First-principles data

cluster of 6 Nb atoms on α-cristobalite SiO2(101) terminated by 2.4 OSi(CH3)3 and 2.4 OH groups per square nanometer, unreacted with the surface / r2SCAN+rVV10 (remark: this method missed its lab check; may include a change of the surface itself; an atom lies within the surface; rests on an intact structure that is metastable against reacting with the surface; the flat form isn't level) / energy change on going from the flat-lying to the heaped or upright form -3.25 eV
a 5-atom Bi cluster on bare ZrN(100), unreacted with the surface / RPBE (remark: the same calculation in r2SCAN+rVV10 missed its lab check; the program warned about an electronic state; the flat form isn't level) / energy change on going from the flat-lying to the heaped or upright form 0.23 eV
5-atom Sb cluster on bare β-Si3N4(0001), unreacted with the surface / r2SCAN+rVV10 (remark: this method missed its lab check; the surface is metastable, as it has a lower form) / energy change on going from the flat-lying to the heaped or upright form 0.70 eV
a 2-atom Cu cluster on Si(100)-(2×1), with one NH2 and one H on each dimer, and every NH2 on the same side of the row, unreacted with the surface / r2SCAN+rVV10 (remark: this method missed its lab check; may include a change of the surface itself; an atom lies within the surface; rests on an intact structure that is metastable against reacting with the surface; the heaped form may be barely stable, or a saddle) / energy change on going from the flat-lying to the heaped or upright form 0.80 eV